DFT results

Formula & Space group & Case & Theory & Remark & Result & measured \\
\hline
YAl3In2N6 & P3m1 & on the lattice of YAl3Ga2N6 & PBEsol & - & mean distance to the nearest neighbour 2.094 Å; mean distance from the In site to its 6 nearest neighbours 2.209 Å & - \\
BaCdF2Cl2 & R-3m & on the lattice of BaHgF2Cl2 & PBEsol & - & mean distance to the nearest neighbour 2.423 Å; mean distance from the Cd site to its 2 nearest neighbours 2.352 Å & - \\
Sn$_{3}$GeSi$_{2}$N$_{8}$ & Pm, #6 & (001) biaxial strain, ε$_{∥}$ = +1.5%, ε$_{⊥}$ = 0 & PBE & - & mean distance to the nearest neighbour 1.856 Å; shortest distance from Sn to its first shell of neighbours 2.007 Å; longest distance from Sn to its first shell of neighbours 2.103 Å & - \\
cubic perovskite BaRuO3 & Pm-3m & +2% uniaxial strain along [111], other dimensions held & PBEsol & - & mean distance to the nearest neighbour 2.161 Å; shortest distance from Ba to its first shell of neighbours 2.808 Å; longest distance from Ba to its first shell of neighbours 2.846 Å & - \\
AlYO$_{3}$ & Imma, #74 & in the LaAlO$_{3}$ lattice & r2SCAN & - & mean distance to the nearest neighbour 2.007 Å; mean distance from the Y site to its 12 nearest neighbours 2.697 Å & - \\
Cs₃ZnCl₅ & I4/mcm, No. 140 & +3% uniaxial strain along [110], other dimensions held & PBEsol & - & mean distance to the nearest neighbour 2.787 Å; shortest distance from Zn to its first shell of neighbours 2.256 Å; longest distance from Zn to its first shell of neighbours 2.260 Å & - \\
anatase TiO$_{2}$ & - & +2.4% strain along [001], no Poisson relaxation & PBEsol & - & mean distance to the nearest neighbour 1.937 Å; shortest distance from O to its first shell of neighbours 1.937 Å; longest distance from O to its first shell of neighbours 2.003 Å & - \\
hcp Cd & P6$_{3}$/mmc, #194 & - & PBE & doubtful & mean distance to the nearest neighbour 3.073 Å; lattice constant c 5.532 Å & a = 2.97, c = 5.61 Å (hexagonal) \\
MnHgF$_{4}$ & P-43m, #215 & in the InMnF$_{4}$ lattice & PBEsol & - & mean distance to the nearest neighbour 1.974 Å; mean distance from the Hg site to its 4 nearest neighbours 2.198 Å & - \\
ordered RbCl$_{0.75}$Br$_{0.25}$ & Pmmm, #47 & in the Cs$_{4}$Cl$_{3}$Br lattice & LDA & - & mean distance to the nearest neighbour 3.431 Å; mean distance from the Rb site to its first shell of neighbours 3.630 Å & - \\
MoW$_{3}$Ge$_{2}$Si$_{6}$ & C2/m, #12 & (100) biaxial strain, ε$_{∥}$ = -3%, ε$_{⊥}$ = 0 & r2SCAN & - & mean distance to the nearest neighbour 2.552 Å; shortest distance from Si to its first shell of neighbours 2.535 Å; longest distance from Si to its first shell of neighbours 2.639 Å & - \\
TaScSr$_{2}$O$_{6}$ & C2/c, #15 & (001) biaxial strain, ε$_{∥}$ = +1.5%, ε$_{⊥}$ = 0 & PBEsol & - & mean distance to the nearest neighbour 2.129 Å; shortest distance from Sc to its first shell of neighbours 2.087 Å; longest distance from Sc to its first shell of neighbours 2.120 Å & - \\
HfZrO4 & Pmmn & +2.4% biaxial strain in the (001) plane, other dimensions held & PBE & - & mean distance to the nearest neighbour 2.092 Å; shortest distance from Hf to its first shell of neighbours 2.088 Å; longest distance from Hf to its first shell of neighbours 2.088 Å & - \\
CdHg$_{2}$SeTe$_{2}$ & Imm2, #44 & in the Hg$_{2}$ZnSeTe$_{2}$ lattice & PBEsol & - & mean distance to the nearest neighbour 2.674 Å; mean distance from the Cd site to its 4 nearest neighbours 2.664 Å & - \\
NbZr$_{3}$C$_{4}$ & R-3m, #166 & +2.4% strain along [1-100], no Poisson relaxation & PBE & - & mean distance to the nearest neighbour 2.321 Å; shortest distance from C to its first shell of neighbours 2.282 Å; longest distance from C to its first shell of neighbours 2.386 Å & - \\
ordered Ge$_{0.5}$Si$_{0.5}$O$_{2}$ & I-4m2, #119 & in the SnSiO$_{4}$ lattice & PBEsol & - & mean distance to the nearest neighbour 1.876 Å; mean distance from the Ge site to its 6 nearest neighbours 1.963 Å & - \\